{"formula": "Zr₃CS₄", "sg": "R3̄m", "xc": "r²SCAN", "magnetization M [μ_B/atom]": 0.00}
{"formula": "Na2CaMn2GeV2O12", "sg": "I41/acd", "xc": "r²SCAN", "magnetization M [μ_B/atom]": 0.00}
{"formula": "RbInO₂", "sg": "P3₁21", "xc": "r2SCAN+rVV10", "magnetization M [μ_B/atom]": 0.00}
{"formula": "beta-CrPO4", "sg": "Cmcm", "xc": "r²SCAN", "magnetization M [μ_B/atom]": 0.00}
{"formula": "Cs₂HgSnS₄", "sg": "Pbca", "xc": "r2SCAN+rVV10", "magnetization M [μ_B/atom]": 0.00}
{"formula": "YCu₂ScO₄", "sg": "R3̄m", "xc": "optB86b-vdW", "magnetization M [μ_B/atom]": 0.00}
{"formula": "ordered In₀.₇₅Al₀.₂₅P", "sg": "P4̄3m", "xc": "r²SCAN", "magnetization M [μ_B/atom]": 0.00}
{"formula": "Sr₂₃Si₈XeO₄₀", "sg": "P4", "xc": "r²SCAN", "magnetization M [μ_B/atom]": 0.00}
{"formula": "Co₂NiIr", "sg": "Cmcm", "xc": "r²SCAN", "magnetization M [μ_B/atom]": 1.39}
{"formula": "kyawthuite (BiSbO₄)", "xc": "HSE06", "magnetization M [μ_B/atom]": 0.00}
{"formula": "monoclinic GaTe", "sg": "C2/m", "xc": "HSE06", "magnetization M [μ_B/atom]": 0.00}
{"formula": "GdMg₁₅PSe₁₅", "sg": "I4mm", "xc": "r²SCAN", "remark": "the magnetic order is undecided", "magnetization M [μ_B/atom]": 0.03}